DFT results

Crystal, Case, Functional, Remark, Result
reaction of adsorbed TaCl with adsorbed H to give adsorbed Ta and adsorbed HCl on the Si-terminated (10-12) surface of TaSi2, -, RPBE//rev-vdW-DF2, this method puts whole depositions too far uphill, "reaction energy relative to isolated adsorbed species, without coadsorbate interactions 2.60 eV"
otherwise clean Si(001)-2×1 at ε∥ = +1.5%, "reaction PH2* → PH* + H* (decomposition of an adsorbed fragment; the group's H moves to a surface Si atom that is two bonds from its site, and its P atom bonds to a surface Si atom that is bonded to its site) at the two atoms of one dimer (Si-PH2 and Si-H), slab model with a 2.44 nm² lateral cell", HSE06-D3(BJ)//r2SCAN+rVV10, not checked against measurements; a bare dimer is flat rather than buckled in some state; on this stretched face a flat dimer may be lower, "energy change of the reaction -0.20 eV; reaction energy to the product, at the best site found -0.54 eV"
"amorphous Si3N4 film surface with NH2 and NH site densities of 4.3 and 4.3 nm⁻², respectively", "reaction [C5H7O2]* + MoCp2H2 → H* + [C5H7O2]MoH(C5H5)2 (MoCp2H2 = bis(cyclopentadienyl)dihydridomolybdenum) at a full inhibitor layer of acetylacetone (enol) (bound by Hacac + NH2* → C5H7O2* + NH3; 3.4 per nm²), less one molecule per cell,, 1.16 nm² of surface per supercell", rev-vdW-DF2//r2SCAN+rVV10, not checked against measurements; its edge-sharing tetrahedra may be unusually reactive; one patch of a glass that a learned potential made; the slab has a lower form, energy change of reaction from isolated reactants to adsorbed products 0.11 eV
clean (001) surface of silicon with 2×1 periodicity, "reaction GeH4(g) → GeH3* + H* (dissociative adsorption) at neighbouring atoms of two dimers in one row (bare Ge and bare Ge), slab model with a 2.36 nm² lateral cell", r2SCAN+rVV10, "not checked against measurements; a state with two lone dangling bonds may have a lower, spin-polarized form", E(product) − E(separated reactants) -1.66 eV
reaction Al(CH3CH(CH2)CH3)* + H* → Al* + CH3CH(CH3)CH3* on Al-terminated Al3Ti(110), -, rev-vdW-DF2, this method puts whole depositions too far uphill, "reaction energy relative to isolated adsorbed species, without coadsorbate interactions -0.05 eV"
formation of CHCHCCH* and CH* from CHCHCHCCH* on (10-11)-oriented hexagonal MoSi2 with a terminating Si layer, -, RPBE//rev-vdW-DF2, not checked against measurements, "reaction energy relative to isolated adsorbed species, without coadsorbate interactions -0.21 eV"
reaction Co(tmeda)Cl2* + SiCl3* → Co(tmeda)Cl* + SiCl4* on Si-terminated CoSi2(111), tmeda: tetramethylethylenediamine, optB88-vdW//rev-vdW-DF2, this method puts whole depositions too far uphill, "reaction energy relative to isolated adsorbed species, without coadsorbate interactions 0.00 eV"
otherwise bare Si(001)-(2×1) with one P atom immediately beneath the site, "reaction PH2* → PH* + H* (decomposition of an adsorbed fragment; the group's H moves to a surface Si atom that is two bonds from its site, and its P atom bonds to a surface Si atom that is two bonds from its site) at the two atoms of one dimer (Si-PH2 and Si-H), slab model with a 2.36 nm² lateral cell", RPBE//r2SCAN+rVV10, not checked against measurements; a bare dimer is flat rather than buckled in some state, "energy change of the reaction -0.11 eV; reaction energy to the product, at the best site found -0.74 eV"
reaction Ru(acac)* → Ru(CH3C(O)CHC(CH2)O)* + H* on Ru(10-11), acac: acetylacetonate, RPBE//rev-vdW-DF2, "this method puts whole depositions too far uphill; close to its periodic image, so may depend on the cell's size", "reaction energy relative to isolated adsorbed species, without coadsorbate interactions -0.41 eV"
"splitting of surface-bound CH2N into surface-bound CH2 and one nitrogen adatom on the silicon/titanium-terminated (131) face of C54 TiSi2 (a-axis shortest, c-axis longest)", -, r2SCAN+rVV10//rev-vdW-DF2, not checked against measurements, "reaction energy relative to isolated adsorbed species, without coadsorbate interactions -0.66 eV"
surface step CH3C(N)CHO* + O* → CH3C(N)CO* + OH* on the (111) face of copper, -, RPBE//rev-vdW-DF2, not checked against measurements, "reaction energy relative to isolated adsorbed species, without coadsorbate interactions 0.13 eV"
dissociation of adsorbed CH3O into HCHO* and H* on Al-terminated RuAl(100), -, optB88-vdW//rev-vdW-DF2, not checked against measurements, "reaction energy relative to isolated adsorbed species, without coadsorbate interactions 0.49 eV"
reaction Mo(CH2CHCH2)Cp(CO)2* + O* → Mo(CH2CHCH2)(CO)2* + cyclo[CH(O)CHCHCHCH]* on Mo(321), -, optB88-vdW//rev-vdW-DF2, this method puts whole depositions too far uphill, "reaction energy relative to isolated adsorbed species, without coadsorbate interactions 0.36 eV"
Pt(111) with a terrace F coverage of 8.4 nm⁻², "etch step *PtF4 + *F → PtF5(g) (the Pt is an adatom, and takes F from the terrace), periodic surface cell, 1.07 nm² in area", RPBE//r2SCAN+rVV10, not checked against measurements; its electronic state is in doubt, "energy change of the surface reaction up to the adsorbed products, without desorption -0.08 eV; ΔE_rxn with the product adsorbed in its lowest-energy form found -0.19 eV"
reaction of adsorbed Al(CH3)2 with adsorbed WOCl4 to form adsorbed Al(CH3)2Cl and WOCl3 on W(110), -, optB88-vdW//rev-vdW-DF2, this method puts whole depositions too far uphill, "reaction energy relative to isolated adsorbed species, without coadsorbate interactions -0.96 eV"
Ir(111) with a terrace Cl coverage of 1.0 nm⁻², "etch step *IrCl2 + *Cl → IrCl3(g) (the Ir is an adatom, and takes Cl from the terrace), periodic surface cell, 1.02 nm² in area", r2SCAN+rVV10, not checked against measurements; other bonds change too; the initial surface has a lower form, "energy change of the surface reaction up to the adsorbed products, without desorption 0.38 eV"
reaction of adsorbed Mo(NH)Cl to form adsorbed Mo(HCl)N at the molybdenum/nitrogen-terminated (001) face of beta-phase Mo2N, -, r2SCAN+rVV10//rev-vdW-DF2, this method puts whole depositions too far uphill, "reaction energy relative to isolated adsorbed species, without coadsorbate interactions 2.50 eV"
"H-covered GaN(0001), with one Si atom in the nearest like top site that isn't bonded to the site", "reaction H* + H* → H2(g) (recombinative desorption) at two neighbouring top atoms (Ga-H and Ga-H), fractional H surface coverage 0.75, slab supercell with 1.05 nm² surface area per side", rev-vdW-DF2//r2SCAN+rVV10, not checked against measurements; its electronic state is in doubt, reaction energy with products at infinite separation 2.03 eV; product desorption energy 0.28 eV
"H-transfer step from adsorbed CH3CHCH2 to the Rh(111) surface, CH3CHCH2* → CH2CHCH2* + H*", -, RPBE//rev-vdW-DF2, not checked against measurements, "reaction energy relative to isolated adsorbed species, without coadsorbate interactions -0.19 eV"
"stepped 4H-SiC(000-1) surface with bilayer steps, H-terminated except at the reaction site", "reaction SiCl2(g) → SiCl2* (addition to dangling bonds; one Si atom bonds to the bare site) at a bare Si atom at a step's edge, H on an adjacent Si, 2.62 nm² surface cell", ωB97M-V//r2SCAN+rVV10, not checked against measurements, E(product) − E(separated reactants) -1.79 eV
hydroxylated m-ZrO2(-111) surface (4.5 bridging OH/nm²), "reaction [C5H13O2Si]* + HfCl4 → Cl* + [C5H13O2Si]HfCl3* at a full inhibitor layer of trimethoxy(propyl)silane (bound by Si(nPr)(OMe)3 + H* → SiC5H13O2* + CH4O; 2.3 per nm²), 1.33 nm² of surface per supercell", r2SCAN+rVV10, not checked against measurements; in the adsorbed product the ligand only bridges to the surface; other bonds change too, energy change of reaction from isolated reactants to adsorbed products -0.30 eV
reaction Ru(tmm)(CO)2* → Ru(CO)2* + tmm* on Ru/Si-terminated CsCl-type RuSi(110), tmm: trimethylenemethane, optB88-vdW//rev-vdW-DF2, this method puts whole depositions too far uphill, "reaction energy relative to isolated adsorbed species, without coadsorbate interactions 0.11 eV"
AlH3F(ads) + TiF3(ads) → TiHF3(ads) + AlH2F(ads) on Al-terminated γ-TiAl(110), -, rev-vdW-DF2, this method puts whole depositions too far uphill; a bond is so stretched that an adsorbate may be little more than its pieces, "reaction energy relative to isolated adsorbed species, without coadsorbate interactions -0.26 eV"
amorphous HfO2 film surface with an areal OH density of 6.7/nm², "reaction O-[C5H13O2Si]* + Hf(NMe2)4 → O-Hf(NMe2)3* + [C5H13O2Si]NMe2* (Hf(NMe2)4 = tetrakis(dimethylamido)hafnium) at a full inhibitor layer of trimethoxy(propyl)silane (bound by Si(nPr)(OMe)3 + H* → SiC5H13O2* + CH4O; 2.5 per nm²), less one molecule per cell,, 1.19 nm² of surface per supercell", r2SCAN+rVV10, not checked against measurements; one patch of a glass that a learned potential made; other bonds change too, energy change of reaction from isolated reactants to adsorbed products -0.19 eV
the reaction SiF2CH3* → SiFCH3* + F* on Si-terminated NiSi2(111), -, rev-vdW-DF2, not checked against measurements, "reaction energy relative to isolated adsorbed species, without coadsorbate interactions 0.32 eV"
TiNCl2(a) → TiNCl(a) + Cl(a) on TiN(100)-N/Ti, -, rev-vdW-DF2, this method puts whole depositions too far uphill, "reaction energy relative to isolated adsorbed species, without coadsorbate interactions 1.22 eV"
hydrogenated amorphous carbon (a-C:H) with 36% H (modelled as C96H54), "reaction C=C + HF → C(F)-CH of one molecule with one C=C bond, at one 1.37 Å bond picked for a low product, with the attacked C bonded to 1 H and 2 C, and the double bond's other C to 3 C at angles of 108° and 127° to the bond", rev-vdW-DF2 on r2SCAN+rVV10 geometries, the same calculation in r2SCAN+rVV10 missed its lab check on reaction energies; the glass is a bond-switching model, "ΔE_rxn (vs. free molecule + empty glass, negative = favourable) -1.16 eV"
"PtSi(011) surface step from PtCl2(CO)2* + SiH3* to PtCl(CO)2* + SiH3Cl* (terminating layer Si, crystal axes b < a < c)", -, rev-vdW-DF2, this method puts whole depositions too far uphill; a pose with a barely broken bond is lower; a bond is so stretched that an adsorbate may be little more than its pieces, "reaction energy relative to isolated adsorbed species, without coadsorbate interactions 0.12 eV"
CH2(a) → CH(a) + H(a) on NiAl(110)-Al/Ni, -, r2SCAN+rVV10//rev-vdW-DF2, not checked against measurements, "reaction energy relative to isolated adsorbed species, without coadsorbate interactions -0.42 eV"
non-crystalline Zr2Al2O7, "reaction Al-O + NH3 → Al-NH2 + H-O of one molecule with one Al-O bond, min. found across such bonds", PBE0-D3(BJ) on r2SCAN+rVV10 geometries, the same calculation in r2SCAN+rVV10 missed its lab check on reaction energies; a learned potential made the glass; the search is unsure in glasses with a metal; the attacked bond doesn't fully break, "ΔE_rxn (vs. free molecule + empty glass, negative = favourable) -0.14 eV"
Si30C10O55H30 model of organosilicate glass (SiCOH) with a methyl-to-silicon ratio of 1:3, "reaction Si-CH3 + NH3 → Si-NH2 + CH4 of one molecule with one Si-CH3 bond, scission of one 1.84 Å bond chosen for its low-lying transition state, with 3 O and 1 C around the attacked silicon and 3 H and 1 Si around the leaving carbon, whose other bonds lie 107°, 113° and 114° from it", r2SCAN on r2SCAN+rVV10 geometries, the same calculation in r2SCAN+rVV10 missed its lab check on reaction energies; the glass is a bond-switching model, "reaction energy (relative to the gas-phase molecule and pristine glass, by-product in the gas phase, negative if exothermic) -0.79 eV"
elementary step AlH(CH3)2F* + TaF4* → Ta(CH3)F4* + AlH(CH3)F* on Al-terminated Al3Ta(110), -, RPBE//rev-vdW-DF2, this method puts whole depositions too far uphill, "reaction energy relative to isolated adsorbed species, without coadsorbate interactions 0.31 eV"